Calculations on HfSe4Sn (P2/m) with PBE+D3(BJ) yield a density of electronic states g(E) within roughly 0.2 eV on either side of the Fermi level of 0.225 states/eV per atom.

Calculations on N3NbTiV (Imm2) (applied [100]–[001] shear of +2.25%) with GGA-PBEsol yield a density of electronic states g(E) within roughly 0.2 eV on either side of the Fermi level of 0.551 states/eV per atom, a total energy per atom referenced to zero strain of 3.805 meV/atom and a shear stress τ of 5.692 GPa.

Calculations on Pd (Fm-3m) (pressure: 7.5 GPa) with GGA-PBEsol yield a density of electronic states g(E) within roughly 0.2 eV on either side of the Fermi level of 2.043 states/eV per atom, an average v_F of 3.124 10⁵ m/s, a ħω_p (directional average) of 7.737 eV and a direction-averaged ρλ of 3.940 10⁻¹⁶ Ω m². In the lab, Pd (Fm-3m) at ambient pressure shows a plasma energy of 5.5 eV.

With SCAN, we obtain for SnTa2Zn (Pmmm) a density of electronic states g(E) within roughly 0.2 eV on either side of the Fermi level of 0.469 states/eV per atom.